Calculated properties

crystal & case & theory & remark & stable charge q between the valence and conduction band edges of a-InGaZn$_4$O$_7$ [e] \\
\hline
regular Al atom (as a self-trapping site) near the interface of amorphous Al2O3 on amorphous InGaZn4O7 & within a-Al$_2$O$_3$, 2.2 Å beyond interface 2, first shell of 4 O & TASK & one site in one model; shallow levels aren't counted & 0.00 \\